Calculated properties

compound & space group & case & observed & method & remark & result \\
\hline
chalcopyrite ZnGeP2 & I-42d & neutral P vacancy, 32-atom cell, from the pure elements & - & PET-OMat-S (machine-learned potential) & - & formation energy 1.9 eV \\
Cd$_{3}$S$_{3}$SeZn & Pmm2 & - & - & DFT-PBE & - & bulk modulus 54 GPa \\
rock-salt yttrium bismuthide(110) slab & - & 6.6 Å film & - & DFT (LDA) & doubtful: it includes the strain energy of another functional's geometry & surface energy 1.2 J/m² \\
IrRu$_{4}$ & P$\bar{3}$m1 & - & - & DFT-PBE & - & lattice constant a 2.728 Å; lattice constant c 21.59 Å \\
ordered Sc$_{0.5}$In$_{0.5}$N & R$\bar{3}$m & neutral In vacancy, under +2% of biaxial strain in the (0001) plane ({111} on the underlying cubic axes), 28-atom cell, from the pure elements & - & DFT-PBEsol & doubtful: it includes the strain energy of another functional's geometry & formation energy 4.8 eV \\
As$_{2}$GaIn$_{4}$P$_{3}$ & R3m & - & - & LAK & - & theoretical band gap 0.7 eV \\
zinc-blende CdSe & F-43m & (110) surface, 11.0 Å film & CdSe (phase not stated): ionisation energy 6.62 eV (single crystal, (110) face, 1x1 surface) & HSE06@PBE & - & ionization potential 6.2 eV \\
ordered Ta$_{0.6}$Nb$_{0.4}$C & C2/m & neutral interstitial N, 30-atom cell & - & DFT-PBEsol & - & largest shift of a host atom 0.278 Å \\
Sc2Nb2BC & Cm & - & - & DFT-PBE & - & formation energy -0.4 eV per atom \\
silica (SiO$_{2}$) & P6$_{3}$22 & Ge incorporated on the Si sublattice, 1 in 12 & undoped SiO2 (phase not stated): band gap 9.0 eV (indirect) & DFT-PBEsol & - & theoretical widest gap near the Fermi level 5.127 eV; theoretical gap between filled and empty levels 5.127 eV \\
monoclinic hafnium oxide & P2$_{1}$/c & - & band gap 5.7 eV (monoclinic) & HSE06@PBE & - & theoretical widest gap near the Fermi level 5.857 eV; theoretical gap between filled and empty levels 5.857 eV \\
hcp Ir & P63/mmc & - & - & WC & - & density of states within about 0.2 eV of the Fermi level 1.214 states/eV per atom; mean Fermi velocity 5.161 10⁵ m/s \\